First-principles data

HSE06 predicts that Bi substituting for Ge (4-fold site) in SnGe2Si3N8 [R3m] (1 in 4) (remark: doubtful) has a net spin magnetic moment per cell of 0.500 μ_B and a maximum spin magnetic moment on a single atom of 0.140 μ_B.
PBEsol gives a substitutional Zn impurity at the Ti site in tetragonal SrTiO3 [I4/mcm, #140] (substitution level 1/8) (remark: doubtful) a net spin magnetic moment per cell of 0.331 μ_B and a maximum spin magnetic moment on a single atom of 0.017 μ_B.
PBEsol predicts that a substitutional Mg impurity at the Ag site in rhombohedral Na2AgSbCl6 [R3, #146] (substitution level 1/4) (remark: doubtful) has a net spin magnetic moment per cell of 0.091 μ_B and a maximum spin magnetic moment on a single atom of 0.010 μ_B.
PBEsol predicts that the neutral Si vacancy (site 1 of 5) in orthorhombic SnSi7Ge8 [Pmm2, #25] (calculated in a cell of 32 atoms) (remark: doubtful) has a net spin magnetic moment per cell of 0.102 μ_B and a maximum spin magnetic moment on a single atom of 0.009 μ_B.
LDA predicts that a substitutional Sb impurity at the Se site (4-fold site) in monoclinic PbCd3Se2Te2 [Cm, #8] (substitution level 1/8) (remark: doubtful) has a net spin magnetic moment per cell of 0.014 μ_B and a maximum spin magnetic moment on a single atom of 0.002 μ_B.
rVV10 gives the neutral Cl vacancy in monoclinic Al2Te2ClI [Cm, #8] (calculated in a cell of 36 atoms) a net spin magnetic moment per cell of 1 μ_B and a maximum spin magnetic moment on a single atom of 0.313 μ_B.
PBEsol gives the neutral In vacancy (site 4 of 4) in monoclinic In4S3Se3 [Cm, #8] (calculated in a cell of 30 atoms) a net spin magnetic moment per cell of 1 μ_B and a maximum spin magnetic moment on a single atom of 0.338 μ_B.
r²SCAN+D3(BJ) gives In substituting for Zn (site 5 of 7) in CdZn7Te8 [P3m1] (1 in 21) (remark: doubtful) a net spin magnetic moment per cell of 0.248 μ_B and a maximum spin magnetic moment on a single atom of 0.064 μ_B.
PBEsol predicts that Pt substituting for Au in LaAuS2 [R-3m] (1 in 7) has a net spin magnetic moment per cell of 0.999 μ_B and a maximum spin magnetic moment on a single atom of 0.470 μ_B.
r²SCAN+rVV10 predicts that Tl substituting for Sn in Nb2FePtSn2 [Fdd2] (1 in 8) (remark: doubtful: the moment doesn't fit the electron count, so bands are partly filled on this k-mesh) has a net spin magnetic moment per cell of 0.778 μ_B and a maximum spin magnetic moment on a single atom of 1.498 μ_B.
PBEsol predicts that a substitutional Sn impurity at the Sb site (site 1 of 4) in rhombohedral Al8PAs3Sb4 [R3m, #160] (doped with 25% tin) (remark: doubtful) has a net spin magnetic moment per cell of 0.372 μ_B and a maximum spin magnetic moment on a single atom of 0.126 μ_B.
r2SCAN predicts that a substitutional Cl impurity at the O site (site 2 of 3) in monoclinic ZrMoO5 [C2/c, #15] (substitution level 1/20) has a net spin magnetic moment per cell of 1 μ_B.